Calculated properties

Task: estimate the r²SCAN+rVV10 result for initially unmodified, bare monoclinic HfO₂(1̄11) in which 6.9 O per square nanometre have each given way to 2 F (A = 1.31 nm² per surface cell) (remark: from a provisional projection).
Answer: bond-averaged F-Hf ICOHP for added F atoms with Hf coordination number 2 -4.13 eV and mean F-Hf bond order (ICOBI) for added F bonded to 2 Hf 0.42